Calculated properties

According to GGA-PBEsol, ordered NaBeP0.5As0.5 (P-6m2) has a bulk modulus K of 50 GPa.

According to GGA-PBEsol, ordered In0.5Ga0.5P0.5As0.5 (P2221) has a bulk modulus K of 68 GPa.

According to GGA-PBEsol, SnCuBa (Imm2) has a bulk modulus K of 42 GPa.

According to PET-OMAD-S (machine-learned potential), CdLiAs (P63mc) has a bulk modulus K of 48 GPa.

According to MEAM (force field), Ni4Fe (I4/m) has a bulk modulus K of 181 GPa.

According to GGA-PBEsol, HfYN (P-6m2) has a bulk modulus K of 121 GPa.

At the MACE-MPA-0 (machine-learned potential) level, Cr3Co4Zn (R-3m) shows a bulk modulus K of 165 GPa.

According to SevenNet-l3i5 (machine-learned potential), WGeSi (C2/m) has a bulk modulus K of 199 GPa.